Computed values

Crystal, Space group, System, Functional, Remark, Result
AlHf8, "I4/mmm, tetragonal", -, optB88-vdW, -, N(E) within ~0.2 eV of EF 0.982 states/eV per atom
CoCr2, "I4/mmm, tetragonal", "substitutional Al impurity at the Co site (Al_Co), 1 in 9", PBEsol, -, N(E) within ~0.4 eV of EF 0.993 states/eV per atom
Mg4Bi3, I-43d, -, LDA, -, N(E) within ~0.4 eV of EF 0.505 states/eV per atom
Sn3ZnMgO8, "Cm, monoclinic", "neutral Sn monovacancy (V_Sn) (site 1 of 2), 26-atom cell", WC, doubtful, calculated max. energy gap near EF 1.811 eV
Sn4Ga2In5, "C2/m, monoclinic", -, r2SCAN, -, a-axis length 20.04 Å; length of lattice vector b 3.198 Å; unit-cell parameter c 9.029 Å
WB2, R-3m, "neutral B vacancy, 36-atom cell", r2SCAN+rVV10, -, N(E) within ~0.4 eV of EF 0.214 states/eV per atom
Sn3Ag5Au3Pd, "P3m1, trigonal", "neutral Ag monovacancy (V_Ag) (site 3 of 5), 48-atom cell, from the pure elements", r2SCAN, -, ΔEf 1.1 eV
PtHf3S8, -, "neutral S monovacancy (V_S) (site 2 of 4) in a sheet, 36-atom cell", HLE16, -, conduction band minimum below the vacuum level 6.5 eV